DFT results

- amorphous indium zinc oxide with an atomic In:Zn ratio of 1:2, In atom (bonded to 5 O; to 6 O without the defect; 2.81 Å from the defect) at interstitial H (charge +1; as a hydroxyl; nearest metals Zn at 2.5 Å, Zn at 2.5 Å, Zn at 2.7 Å, Zn at 2.7 Å and In at 2.8 Å): r2SCAN (remark: not checked against measurements; a learned potential made the glass; without the cell's charged background, about 0.2 eV higher per unit of positive charge; with the core hole its sign may differ) initial-state In 1s core-level binding energy shift relative to the In average in the defect-free film 0.12 eV, In 1s binding energy shift in the initial-state approximation, relative to the same atom without the defect -0.01 eV
- amorphous indium gallium oxide with an atomic In:Ga ratio of 2:1, In atom (bonded to 5 O and 1 H; to 6 O without the defect; 2.17 Å from the defect) at an O vacancy holding one H (charge +1; as H on metal; the missing O was bonded to 4 In; nearest metals In at 2.2 Å, In at 2.2 Å, In at 2.4 Å, In at 2.6 Å and In at 3.6 Å): r2SCAN (remark: not checked against measurements; a learned potential made the glass; without the cell's charged background, about 0.2 eV higher per unit of positive charge; with the core hole its sign may differ) initial-state In 1s core-level binding energy shift relative to the In average in the defect-free film 0.09 eV, In 1s binding energy shift in the initial-state approximation, relative to the same atom without the defect 0.52 eV
- amorphous In-Ga-Zn oxide (In:Ga:Zn = 2:3:1), In atom (bonded to 4 O; to 5 O without the defect; 2.39 Å from the defect) at an O vacancy with one H 2.9 Å away (charge -1; as H on metal; the missing O was bonded to 2 In and 2 Ga; the metals nearest to the vacant site are Zn at 0.9 Å, In at 2.2 Å, In at 2.4 Å, Ga at 2.6 Å and Zn at 3.4 Å): r2SCAN (remark: not checked against measurements; a learned potential made the glass; metals trap two of the electrons, and in HSE06 such forms are almost never as stable as charge +1; without the cell's charged background, about 0.2 eV higher per unit of positive charge; with the core hole its sign may differ) initial-state In 1s core-level binding energy shift relative to the In average in the defect-free film 0.24 eV, In 1s binding energy shift in the initial-state approximation, relative to the same atom without the defect 0.41 eV
- InGaZnO₄ quenched into the amorphous state at 3 K ps⁻¹, In atom (bonded to 5 O; 3.95 Å from the defect) at an O vacancy (charge +2; the missing O was bonded to 2 In, 1 Ga and 1 Zn; nearest metals Zn at 2.3 Å, Ga at 2.3 Å, In at 2.4 Å, In at 2.4 Å and Zn at 3.7 Å): r2SCAN (remark: not checked against measurements; a learned potential made the glass; without the cell's charged background, about 0.2 eV higher per unit of positive charge; with the core hole its sign may differ) initial-state In 1s core-level binding energy shift relative to the In average in the defect-free film 0.55 eV, In 1s binding energy shift in the initial-state approximation, relative to the same atom without the defect 0.15 eV
- amorphous In-Ga-Zn oxide (In:Ga:Zn = 5:1:6), In atom (bonded to 6 O; 2.59 Å from the defect) at an O vacancy holding two H (charge +2; as one H on metal and a hydroxyl; the missing O was bonded to 2 In and 1 Ga; nearest metals Ga at 1.8 Å, In at 2.3 Å, In at 2.4 Å, Zn at 3.4 Å and Zn at 3.7 Å): r2SCAN (remark: not checked against measurements; a learned potential made the glass; without the cell's charged background, about 0.2 eV higher per unit of positive charge; with the core hole its sign may differ) initial-state In 1s core-level binding energy shift relative to the In average in the defect-free film -0.10 eV, In 1s binding energy shift in the initial-state approximation, relative to the same atom without the defect -0.05 eV
- amorphous indium zinc oxide with an atomic In:Zn ratio of 1:3, In atom (bonded to 5 O; 3.65 Å from the defect) at an O vacancy holding one H (charge +1; as H on metal; the missing O was bonded to 4 Zn; nearest metals Zn at 1.9 Å, Zn at 2.0 Å, Zn at 2.1 Å, Zn at 2.7 Å and Zn at 3.4 Å): r2SCAN (remark: not checked against measurements; a learned potential made the glass; without the cell's charged background, about 0.2 eV higher per unit of positive charge; with the core hole its sign may differ) initial-state In 1s core-level binding energy shift relative to the In average in the defect-free film 0.26 eV, In 1s binding energy shift in the initial-state approximation, relative to the same atom without the defect 0.06 eV
- a-In–Ga–Zn–O with cation ratio In:Ga:Zn = 3:1:2, In atom (bonded to 6 O; 3.50 Å from the defect) at interstitial H (charge -1; as a hydroxyl; nearest metals Ga at 2.4 Å, Ga at 2.5 Å, In at 2.6 Å, In at 2.7 Å and Zn at 3.2 Å): r2SCAN (remark: not checked against measurements; a learned potential made the glass; it may ionize in a larger cell; metals trap two of the electrons, and in HSE06 such forms are almost never as stable as charge +1; without the cell's charged background, about 0.2 eV higher per unit of positive charge; with the core hole its sign may differ) initial-state In 1s core-level binding energy shift relative to the In average in the defect-free film -0.12 eV, In 1s binding energy shift in the initial-state approximation, relative to the same atom without the defect -0.03 eV
- a-In–Ga–Zn–O with cation ratio In:Ga:Zn = 4:2:3, In atom (bonded to 6 O; 3.83 Å from the defect) at an O vacancy (charge 0; the missing O was bonded to 2 In and 1 Zn; nearest metals In at 1.8 Å, Zn at 2.0 Å, In at 2.1 Å, In at 3.5 Å and Ga at 3.5 Å): r2SCAN (remark: not checked against measurements; a learned potential made the glass; with the core hole its sign may differ) initial-state In 1s core-level binding energy shift relative to the In average in the defect-free film 0.03 eV, In 1s binding energy shift in the initial-state approximation, relative to the same atom without the defect -0.03 eV
- a-In–Ga–Zn–O with cation ratio In:Ga:Zn = 1:3:2, In atom (bonded to 5 O; 3.84 Å from the defect) at an O vacancy (charge +2; the missing O was bonded to 2 Ga; nearest metals Ga at 1.6 Å, Ga at 2.7 Å, Zn at 2.8 Å, Ga at 3.1 Å and In at 3.5 Å): r2SCAN (remark: not checked against measurements; a learned potential made the glass; includes a lasting rearrangement of the glass; without the cell's charged background, about 0.2 eV higher per unit of positive charge; with the core hole its sign may differ) initial-state In 1s core-level binding energy shift relative to the In average in the defect-free film -0.07 eV, In 1s binding energy shift in the initial-state approximation, relative to the same atom without the defect 0.12 eV
- amorphous In-Ga-Zn oxide (In:Ga:Zn = 2:1:3), In atom (bonded to 5 O and 1 H; to 6 O without the defect; 2.16 Å from the defect) at an O vacancy holding one H (charge +1; as H on metal; the missing O was bonded to 2 In, 1 Ga and 1 Zn; nearest metals Ga at 1.7 Å, In at 2.2 Å, In at 2.5 Å, Zn at 2.5 Å and Ga at 3.2 Å): r2SCAN (remark: not checked against measurements; a learned potential made the glass; without the cell's charged background, about 0.2 eV higher per unit of positive charge; with the core hole its sign may differ) initial-state In 1s core-level binding energy shift relative to the In average in the defect-free film 0.07 eV, In 1s binding energy shift in the initial-state approximation, relative to the same atom without the defect 0.12 eV
- a-In–Ga–Zn–O with cation ratio In:Ga:Zn = 10:1:1, In atom (with a share of the trapped electrons; neighbours O at 2.07, 2.09 and 2.20 Å; nearest metal In at 2.86 Å; 1.93 Å from the defect) at an O vacancy (charge 0; the missing O was bonded to 4 In; nearest metals In at 1.5 Å, In at 1.9 Å, In at 2.4 Å, In at 2.6 Å and In at 3.7 Å): r2SCAN (remark: not checked against measurements; a learned potential made the glass; includes a lasting rearrangement of the glass; with the core hole its sign may differ) initial-state In 1s core-level binding energy shift relative to the In average in the defect-free film 0.42 eV, In 1s binding energy shift in the initial-state approximation, relative to the same atom without the defect 0.19 eV
- amorphous In-Zn oxide (In:Zn = 2:1), In atom (bonded to 5 O; 3.75 Å from the defect) at an O vacancy holding two H (charge +2; as one H on metal and a hydroxyl; the missing O was bonded to 3 In and 1 Zn; nearest metals In at 2.1 Å, In at 2.1 Å, In at 2.6 Å, Zn at 2.9 Å and In at 3.2 Å): r2SCAN (remark: not checked against measurements; a learned potential made the glass; without the cell's charged background, about 0.2 eV higher per unit of positive charge; with the core hole its sign may differ) initial-state In 1s core-level binding energy shift relative to the In average in the defect-free film -0.19 eV, In 1s binding energy shift in the initial-state approximation, relative to the same atom without the defect -0.04 eV
- a-In–Ga–Zn–O with cation ratio In:Ga:Zn = 2:1:1, In atom (bonded to 5 O; 2.94 Å from the defect) at interstitial H (charge -1; as a hydroxyl; nearest metals Zn at 2.4 Å, Zn at 2.4 Å, Ga at 2.8 Å, In at 2.9 Å and Ga at 3.0 Å): r2SCAN (remark: not checked against measurements; a learned potential made the glass; it may ionize in a larger cell; metals trap two of the electrons, and in HSE06 such forms are almost never as stable as charge +1; without the cell's charged background, about 0.2 eV higher per unit of positive charge; with the core hole its sign may differ) initial-state In 1s core-level binding energy shift relative to the In average in the defect-free film 0.08 eV, In 1s binding energy shift in the initial-state approximation, relative to the same atom without the defect 0.08 eV
- amorphous indium gallium oxide with an atomic In:Ga ratio of 1:1, In atom (bonded to 6 O; 3.88 Å from the defect) at an O vacancy (charge +2; the missing O was bonded to 1 In and 2 Ga; nearest metals Ga at 2.2 Å, Ga at 2.3 Å, In at 2.5 Å, Ga at 2.8 Å and Ga at 3.6 Å): r2SCAN (remark: not checked against measurements; a learned potential made the glass; without the cell's charged background, about 0.2 eV higher per unit of positive charge; with the core hole its sign may differ) initial-state In 1s core-level binding energy shift relative to the In average in the defect-free film 0.34 eV, In 1s binding energy shift in the initial-state approximation, relative to the same atom without the defect 0.36 eV
- amorphous In-Ga oxide (In:Ga = 3:1), In atom (bonded to 6 O; to 5 O without the defect; 3.61 Å from the defect) at interstitial H (charge -1; as H on metal; nearest metals Ga at 1.6 Å, In at 2.4 Å, In at 3.1 Å, In at 3.3 Å and Ga at 3.6 Å): r2SCAN (remark: not checked against measurements; a learned potential made the glass; usually not the lowest form at this charge; includes a lasting rearrangement of the glass; without the cell's charged background, about 0.2 eV higher per unit of positive charge; with the core hole its sign may differ) initial-state In 1s core-level binding energy shift relative to the In average in the defect-free film -0.42 eV, In 1s binding energy shift in the initial-state approximation, relative to the same atom without the defect -0.51 eV
- a-In–Ga–Zn–O with cation ratio In:Ga:Zn = 3:1:1, In atom (neighbours O at 2.12, 2.17, 2.19, 2.21 and 2.40 Å; H at 1.91 Å; nearest metal In at 3.12 Å; 1.91 Å from the defect) at an O vacancy holding two H (charge 0; as two H on metals; the missing O was bonded to 3 In and 1 Zn; nearest metals In at 2.1 Å, In at 2.1 Å, Zn at 2.3 Å, In at 2.5 Å and Zn at 2.9 Å): r2SCAN (remark: not checked against measurements; a learned potential made the glass; with the core hole its sign may differ) initial-state In 1s core-level binding energy shift relative to the In average in the defect-free film 0.18 eV, In 1s binding energy shift in the initial-state approximation, relative to the same atom without the defect 0.28 eV
- amorphous indium gallium oxide with an atomic In:Ga ratio of 1:5, In atom (bonded to 5 O; 3.88 Å from the defect) at interstitial H (charge -1; as H on metal; nearest metals Ga at 1.5 Å, Ga at 2.6 Å, Ga at 2.7 Å, In at 2.8 Å and Ga at 3.1 Å): r2SCAN (remark: not checked against measurements; a learned potential made the glass; usually not the lowest form at this charge; includes a lasting rearrangement of the glass; without the cell's charged background, about 0.2 eV higher per unit of positive charge; with the core hole its sign may differ) initial-state In 1s core-level binding energy shift relative to the In average in the defect-free film 0.01 eV, In 1s binding energy shift in the initial-state approximation, relative to the same atom without the defect 0.04 eV
- amorphous In2O3, In atom (with a share of the trapped electrons; neighbours O at 2.15, 2.24, 2.24 and 2.34 Å; nearest metal In at 3.10 Å; 3.28 Å from the defect) at interstitial H (charge -1; as a hydroxyl; nearest metals In at 2.5 Å, In at 2.6 Å, In at 2.6 Å, In at 2.7 Å and In at 3.0 Å): r2SCAN (remark: not checked against measurements; a learned potential made the glass; it may ionize in a larger cell; metals trap two of the electrons, and in HSE06 such forms are almost never as stable as charge +1; includes a lasting rearrangement of the glass; without the cell's charged background, about 0.2 eV higher per unit of positive charge; with the core hole its sign may differ) initial-state In 1s core-level binding energy shift relative to the In average in the defect-free film 0.42 eV, In 1s binding energy shift in the initial-state approximation, relative to the same atom without the defect 0.18 eV
- a-In–Ga–Zn–O with cation ratio In:Ga:Zn = 3:2:1, In atom (bonded to 6 O; 3.46 Å from the defect) at an O vacancy holding two H (charge +2; as one H on metal and a hydroxyl; the missing O was bonded to 2 In and 1 Ga; nearest metals In at 2.0 Å, In at 2.1 Å, Ga at 2.8 Å, Ga at 3.0 Å and Ga at 3.4 Å): r2SCAN (remark: not checked against measurements; a learned potential made the glass; without the cell's charged background, about 0.2 eV higher per unit of positive charge; with the core hole its sign may differ) initial-state In 1s core-level binding energy shift relative to the In average in the defect-free film -0.40 eV, In 1s binding energy shift in the initial-state approximation, relative to the same atom without the defect 0.00 eV
- amorphous indium zinc oxide with an atomic In:Zn ratio of 1:5, In atom (bonded to 5 O; to 6 O without the defect; 2.67 Å from the defect) at an O vacancy (charge +2; the missing O was bonded to 2 In and 2 Zn; nearest metals Zn at 2.3 Å, Zn at 2.4 Å, In at 2.4 Å, In at 2.7 Å and Zn at 2.9 Å): r2SCAN (remark: not checked against measurements; a learned potential made the glass; without the cell's charged background, about 0.2 eV higher per unit of positive charge; with the core hole its sign may differ) initial-state In 1s core-level binding energy shift relative to the In average in the defect-free film 0.49 eV, In 1s binding energy shift in the initial-state approximation, relative to the same atom without the defect 0.62 eV
- a-In–Ga–Zn–O with cation ratio In:Ga:Zn = 1:1:2, In atom (bonded to 5 O; 3.59 Å from the defect) at an O vacancy (charge +2; the missing O was bonded to 1 In and 2 Ga; nearest metals Ga at 1.8 Å, In at 2.4 Å, Ga at 2.7 Å, Ga at 3.2 Å and In at 3.6 Å): r2SCAN (remark: not checked against measurements; a learned potential made the glass; without the cell's charged background, about 0.2 eV higher per unit of positive charge; with the core hole its sign may differ) initial-state In 1s core-level binding energy shift relative to the In average in the defect-free film -0.04 eV, In 1s binding energy shift in the initial-state approximation, relative to the same atom without the defect -0.30 eV
- amorphous indium zinc oxide with an atomic In:Zn ratio of 5:1, In atom (bonded to 5 O; to 6 O without the defect; 1.88 Å from the defect) at an O vacancy (charge 0; the missing O was bonded to 3 In; nearest metals In at 1.8 Å, In at 1.9 Å, In at 2.2 Å, Zn at 3.4 Å and Zn at 3.5 Å): r2SCAN (remark: not checked against measurements; a learned potential made the glass; it may ionize in a larger cell; includes a lasting rearrangement of the glass; with the core hole its sign may differ) initial-state In 1s core-level binding energy shift relative to the In average in the defect-free film 0.00 eV, In 1s binding energy shift in the initial-state approximation, relative to the same atom without the defect 0.64 eV
- amorphous indium zinc oxide with an atomic In:Zn ratio of 1:1, In atom (bonded to 5 O and 1 H; to 6 O without the defect; 1.98 Å from the defect) at interstitial H (charge -1; as H on metal; nearest metals In at 1.9 Å, In at 2.0 Å, In at 2.6 Å, In at 3.2 Å and In at 3.5 Å): r2SCAN (remark: not checked against measurements; a learned potential made the glass; usually not the lowest form at this charge; without the cell's charged background, about 0.2 eV higher per unit of positive charge; with the core hole its sign may differ) initial-state In 1s core-level binding energy shift relative to the In average in the defect-free film -0.04 eV, In 1s binding energy shift in the initial-state approximation, relative to the same atom without the defect -0.02 eV
- a-In–Ga–Zn–O with cation ratio In:Ga:Zn = 5:1:3, In atom (with a share of the trapped electrons; neighbours O at 2.16, 2.23, 2.24, 2.25 and 2.52 Å; nearest metal Zn at 2.75 Å; 2.0 Å from the defect) at an O vacancy (charge 0; the missing O was bonded to 3 In and 1 Zn; nearest metals Zn at 1.7 Å, In at 2.0 Å, In at 2.2 Å, In at 2.8 Å and Zn at 3.0 Å): r2SCAN (remark: not checked against measurements; a learned potential made the glass; it may ionize in a larger cell; with the core hole its sign may differ) initial-state In 1s core-level binding energy shift relative to the In average in the defect-free film 0.11 eV, In 1s binding energy shift in the initial-state approximation, relative to the same atom without the defect 0.12 eV
- amorphous In-Ga-Zn oxide (In:Ga:Zn = 4:1:1), In atom (bonded to 6 O; 3.70 Å from the defect) at an O vacancy holding one H (charge +1; as H on metal; the missing O was bonded to 3 In; nearest metals In at 2.1 Å, In at 2.2 Å, In at 2.9 Å, In at 3.7 Å and In at 3.7 Å): r2SCAN (remark: not checked against measurements; a learned potential made the glass; without the cell's charged background, about 0.2 eV higher per unit of positive charge; with the core hole its sign may differ) initial-state In 1s core-level binding energy shift relative to the In average in the defect-free film -0.34 eV, In 1s binding energy shift in the initial-state approximation, relative to the same atom without the defect -0.01 eV
- a-In–Ga–Zn–O with cation ratio In:Ga:Zn = 2:1:2, In atom (neighbours O at 2.04, 2.15, 2.30, 2.34 and 2.39 Å; H at 1.85 Å; nearest metal Zn at 3.03 Å; 1.85 Å from the defect) at an O vacancy holding two H (charge 0; as two H on metals; the missing O was bonded to 2 In and 1 Zn; nearest metals Zn at 2.0 Å, In at 2.1 Å, Zn at 2.9 Å, In at 3.1 Å and Zn at 3.4 Å): r2SCAN (remark: not checked against measurements; a learned potential made the glass; includes a lasting rearrangement of the glass; with the core hole its sign may differ) initial-state In 1s core-level binding energy shift relative to the In average in the defect-free film 0.11 eV, In 1s binding energy shift in the initial-state approximation, relative to the same atom without the defect -0.03 eV
- amorphous indium gallium oxide with an atomic In:Ga ratio of 1:2, In atom (bonded to 6 O; to 5 O without the defect; 2.45 Å from the defect) at interstitial H (charge +1; as a hydroxyl; nearest metals Ga at 2.3 Å, Ga at 2.4 Å, In at 2.5 Å, Ga at 3.0 Å and In at 3.0 Å): r2SCAN (remark: not checked against measurements; a learned potential made the glass; without the cell's charged background, about 0.2 eV higher per unit of positive charge; with the core hole its sign may differ) initial-state In 1s core-level binding energy shift relative to the In average in the defect-free film 0.24 eV, In 1s binding energy shift in the initial-state approximation, relative to the same atom without the defect 0.23 eV